Computed values

With optB88-vdW//r2SCAN+rVV10, we obtain for tetrakis(dimethylamido)hafnium adsorbed on a full inhibitor layer of butyl(dimethylamino)dimethylsilane (bound by SiMe2(nBu)(NMe2) + H* → SiC6H15* + C2H7N; 2.1 per nm²) on a-SiO2 (4.1 OH/nm²) (simulation cell cross-section 1.45 nm²) (remark: not checked against measurements; one patch of a glass that a learned potential made; the slab has a lower form) an E_ads of the molecule (negative = bound) of -1.17 eV.